Computed values

* cubic vanadium cobalt silicide VCoSi [#216]: AM05 (remark: doubtful: it includes the strain energy of another functional's geometry) ΔHf -0.60 eV per atom
* Cd2Hg2ZnTe5 [R3m]: LDA ΔHf -0.28 eV per atom
* monoclinic MnSe₂Te₄Zn₅ [#8]: GGA-PBE ΔHf -0.48 eV per atom
* rhombohedral aluminum indium gallium oxide AlIn₂GaO₆ [#146]: LDA ΔHf -2.37 eV per atom
* Bi4O4Cl3Br [Amm2]: PBE+D3(BJ) ΔHf -1.37 eV per atom
* LiAgSnSb2 [P-4m2]: GGA-PBEsol (remark: doubtful: it includes the strain energy of another functional's geometry) ΔHf -0.12 eV per atom
* TiTa2NbC4 [P2/m]: GGA-PBEsol ΔHf -0.76 eV per atom
* orthorhombic I₂SbSe₁₆Ta₃ [#22]: rSCAN (remark: doubtful: it includes the strain energy of another functional's geometry) ΔHf -0.41 eV per atom
* trigonal AlAsGaSb [#156]: r²SCAN ΔHf -0.33 eV per atom
* orthorhombic lithium niobium oxide LiNbO₃ [#38]: r²SCAN ΔHf -2.75 eV per atom [observed: LiNbO3 (hexagonal, R3c): formation enthalpy -1365.2 kJ/mol (298 K)]
* tetragonal Mn-Fe-Cu-Ni compound MnFeCu₃Ni₃ [#115]: PET-OMat-S (machine-learned potential) ΔHf 0.02 eV per atom
* rhombohedral cesium hafnium tin chloride Cs₄HfSnCl₁₂ [#166]: LDA ΔHf -2.17 eV per atom